Simulation summary

Within r²SCAN+rVV10//rev-vdW-DF2, Ni(CH3CH(CH3)NCHCHNC(CH3)CH3)* dissociating to Ni* + CH3CH(CH3)NCHCHNC(CH3)CH3* on NiSi(111) terminated by both Ni and Si (remark: the same calculation in rev-vdW-DF2 missed its lab check; the saddle has no imaginary mode on a rigid slab; the barrier may be far too high, as the path may not begin at the reactant's lowest pose) is found to have a transition-state energy relative to the adsorbed reactant of 0.96 eV.
Within B2GP-PLYP-D3(BJ)//ωB97X-D3(BJ), the reaction TaF5(CO)(g) + e⁻ → TaF4(CO)(g) + F⁻(g) (remark: not checked against measurements) is found to have a thermochemical reaction threshold ΔE(0 K) of 2.66 eV.
a pair of neutral Se and Mo atoms in vacuum (lowest-energy electronic solution found, vs. two non-interacting atoms) was studied in scalar-relativistic Hartree-Fock (remark: not checked against measurements), where its V(r = 1.3 Å) equals 51.14 eV, its V(r = 1.4 Å) equals 33.32 eV, its V(r = 1.5 Å) equals 21.55 eV, its V(r = 1.6 Å) equals 13.68 eV, its V(r = 1.8 Å) equals 4.861 eV and its V(r = 2 Å) equals 1.071 eV.
The reaction InMe3 → InMe2* + Me* (dissociative adsorption) on bare Cu(111) (0.88 nm² cell) was studied in r²SCAN+rVV10 (remark: not checked against measurements), where its adsorption energy of the reactant before it reacts (negative values mean binding) equals -1.14 eV and its ΔE_rxn from the separated reactants to the product equals -1.77 eV.
Within DFT-r2SCAN, oxygen interstitial (O_i) in a-InGaZnO4 quenched at a rate of 270 K/ps (at a site where it rests at charge 0 as a peroxide ion, with O bonded to In at 2.16 Å, In at 2.19 Å, Zn at 2.37 Å, and O bonded to Zn at 1.96 Å, Zn at 2.06 Å) (remark: a learned potential made the glass; not checked against measurements, and a related check on crystals missed; a single hole may be bound too weakly; one site in one model; a lower form of another sort isn't counted) is found to have an E_CBM - E(-/0) of 0.57 eV, an E_CBM - E(2-/-) of 0.95 eV, an E(-/0) - E_VBM of 0.84 eV and an E(2-/-) - E_VBM of 0.46 eV.
Within ωB97M-V//ωB97X-D3(BJ), gaseous Mo(O)H2⁻ (anion of: dihydridooxomolybdenum) (remark: a ground state's spin is unsure) is found to have a GS spin multiplicity of 2.
The etch step (*O)SiF3 + HF(g) → *OH + SiF4(g) (HF breaking the last Si-O back bond; once the site has reacted with 1 HF) on amorphous SiO2 with a surface F coverage of 4.1 nm⁻² (scission of the 1.61 Å bond at the Si with starting bonds Si-F 1.56, 1.57, 1.57 Å and Si-O 1.61 Å, in-plane cell area 1.45 nm²) was studied in r²SCAN+rVV10 (remark: one patch of a glass that a learned potential made; one site of one small amorphous model; the surface is metastable, as it has a lower form; charges from the smooth valence density), where its QTAIM charge of the reacting O atom in the transition state equals -1.55 e, its QTAIM charge of the reacting Si atom in the transition state equals 3.29 e, its QTAIM charge of the reacting F atom in the transition state equals -0.78 e and its QTAIM charge of the reacting H atom in the transition state equals 0.70 e.
Within optB88-vdW//r²SCAN+rVV10, the reaction O-H* + Ru(tmm)(CO)3 → O-Ru(CO)3(tmm·H)* (Ru(tmm)(CO)3 = tricarbonyl(trimethylenemethane)ruthenium) on amorphous Si2N2O functionalized with NH2 at 1.7/nm², OH at 3.4/nm² and NH at 3.4/nm² (1.18 nm² surface unit cell) (remark: not checked against measurements; its edge-sharing tetrahedra may be unusually reactive; one patch of a glass that a learned potential made; the slab has a lower form) is found to have a reaction energy with the products still adsorbed, referenced to the separated reactants of -0.71 eV.